Computed values

formula; case; method; remark; distance from the K atom to its nearest neighbour, N (charge +4) [Å]; displacement of the K atom from the lattice site (charge +4) [Å]; distance from the K atom to its nearest neighbour, N (charge +3) [Å]; displacement of the K atom from the lattice site (charge +3) [Å]; distance from the K atom to its nearest neighbour, N (charge +1) [Å]; displacement of the K atom from the lattice site (charge +1) [Å]
hexagonal indium nitride; K incorporated on the In sublattice (K_In); DD-RSH-CAM; this charge state isn't settled; 2.49; 0.90; 2.48; 0.79; 2.48; 0.14